{"formula": "α-Al2O3", "sg": "R-3c", "case": "interstitial H, charge +1", "xc": "DFT-HSE06", "distance from H to Al (the 2nd nearest Al) [Å]": 2.10, "stretching force constant between H and Al (the 2nd nearest Al) [eV/Å²]": 3.7, "distance from H to O (the 3rd nearest O) [Å]": 2.14, "stretching force constant between H and O (the 3rd nearest O) [eV/Å²]": -0.6, "distance from H to O (the 4th nearest O) [Å]": 2.28, "stretching force constant between H and O (the 4th nearest O) [eV/Å²]": -0.6}